First-principles data

When PtTi (space group Pm-3m, No. 221) (on the lattice of NiTi) is calculated with GGA-PBE, the electronic DOS in a window of about ±0.2 eV centered on the Fermi energy is 1.249 states/eV per atom and the average band velocity magnitude at E_F is 4.452 10⁵ m/s.
When Ge2SbGaTe5 (space group P3m1) (-1.5% biaxial strain in the (0001) plane) is calculated with GGA-PBE (remark: doubtful), the electronic DOS in a window of about ±0.2 eV centered on the Fermi energy is 0.326 states/eV per atom.
When SrMnNO2 (space group P4/mmm, No. 123) is calculated with GGA-PBE, the electronic DOS in a window of about ±0.2 eV centered on the Fermi energy is 0.277 states/eV per atom, the spin polarization near E_F is 58.07 % and the highest spin moment of any atom is 2.221 μ_B.
When RuCu2 (space group Fm-3m) (on the lattice of CoCu2) is calculated with GGA-PBE (remark: doubtful), the electronic DOS in a window of about ±0.2 eV centered on the Fermi energy is 0.649 states/eV per atom and the spin polarization near E_F is -34.15 %.
When SnPb2Ge3 (space group I-4m2) is calculated with DFT-LDA, the electronic DOS in a window of about ±0.2 eV centered on the Fermi energy is 0.139 states/eV per atom.
When Cu6ZnGe (space group P-6m2, No. 187) is calculated with DFT-LDA, the electronic DOS in a window of about ±0.2 eV centered on the Fermi energy is 0.303 states/eV per atom.
We ran GGA-PBE on FeB-type titanium monoboride (+4.5% shear strain between [100] and [001]) and found that its electronic DOS in a window of about ±0.2 eV centered on the Fermi energy is 0.517 states/eV per atom, its elastic strain energy is 12.12 meV per atom and its shear stress is 8.047 GPa.
We ran GGA-PBE on Ge6O (space group P-31m) (remark: doubtful: the k-mesh, or the interpolation on it, may be too coarse) and found that its electronic DOS in a window of about ±0.2 eV centered on the Fermi energy is 0.494 states/eV per atom.
When rock-salt vanadium(IV) carbide (-2% biaxial strain in the (001) plane) is calculated with r²SCAN, the electronic DOS in a window of about ±0.2 eV centered on the Fermi energy is 0.518 states/eV per atom, the average band velocity magnitude at E_F is 5.050 10⁵ m/s, the elastic strain energy is 18.18 meV per atom and the average in-plane stress (tensile positive) is -16.99 GPa.
We ran GGA-PBE on Co2Pd (space group Immm, No. 71) (-1.5% biaxial strain in the (001) plane) and found that its electronic DOS in a window of about ±0.2 eV centered on the Fermi energy is 1.078 states/eV per atom, its average band velocity magnitude at E_F is 2.893 10⁵ m/s, its spin polarization near E_F is -76.61 % and its highest spin moment of any atom is 1.765 μ_B.
We ran GGA-PBE on PdTeSe (space group C2/m, No. 12) (+1.5% uniaxial strain along [010], other dimensions held) and found that its electronic DOS in a window of about ±0.2 eV centered on the Fermi energy is 0.458 states/eV per atom, its elastic strain energy is 1.705 meV per atom and its uniaxial stress (tension positive) is 1.626 GPa.
When La2PtAuAl6 (space group Cm, No. 8) (at 1 GPa) is calculated with r²SCAN (remark: doubtful), the electronic DOS in a window of about ±0.2 eV centered on the Fermi energy is 0.342 states/eV per atom.
When a sheet of NbSnSe4 is calculated with WC, the electronic DOS in a window of about ±0.2 eV centered on the Fermi energy is 0.451 states/eV per atom.
We ran GGA-PBEsol on Ga2ScAlO6 (space group P4/mmm, No. 123) and found that its electronic DOS in a window of about ±0.2 eV centered on the Fermi energy is 0.619 states/eV per atom.
We ran GGA-PBEsol on a two-dimensional structure of PbSTe and found that its electronic DOS in a window of about ±0.2 eV centered on the Fermi energy is 0.885 states/eV per atom.
We ran GGA-PBEsol on NbVN2 (space group Pmm2, No. 25) and found that its electronic DOS in a window of about ±0.2 eV centered on the Fermi energy is 0.140 states/eV per atom.